Simulation summary

Calculations on a Tc-on-Al substitution in alpha-aluminum(III) oxide (R-3c, no. 167) (charge 0, spin 1, about C1 symmetry, nucleus: Al with 6 O at 1.85 to 1.96 Å, 2.84 Å from the atom with the most spin) with PBEsol on HSE06 geometries yield a quadrupole coupling eQVzz/h of ²⁷Al of -1.77 MHz and a net spin on the atom (in its Voronoi cell) of 0.004 electrons.